Simulation summary

When KSrCoH6 (F-43m, #216) is calculated with r2SCAN, the ⟨q_Bader⟩(K) is 0.78 e, the ⟨q_Bader⟩(Sr) is 1.57 e, the ⟨q_Bader⟩(Co) is 0.42 e and the ⟨q_Bader⟩(H) is -0.46 e.